rhombohedral Fe2PtNi in R-3m, (11-20) surface plane, 5.2 Å film by DFT-PBEsol → mean nearest-neighbour (NN) spacing 2.419 angstrom, z_max − z_min of the slab's atomic positions 4.026 angstrom, min. internuclear distance 2.347 angstrom
orthorhombic MnCo in Pmma, (1 0 0) surface plane, 9.7 Å film by DFT (LDA) → D(E) averaged from about 0.2 eV below to about 0.2 eV above E_F 1.325 states/eV per atom
orthorhombic CdTe in Pbca by HISS+SOC → computed minimum direct band gap 1.670 eV [measured: CdTe (F-43m): band gap = 1.45 eV (bulk)]
tetragonal Ca5Pd4Ag in P4/mmm, (1 0 1) surface plane, 13.7 Å film by DFT (r2SCAN) → mean nearest-neighbour (NN) spacing 2.930 angstrom, z_max − z_min of the slab's atomic positions 13.02 angstrom, min. internuclear distance 2.793 angstrom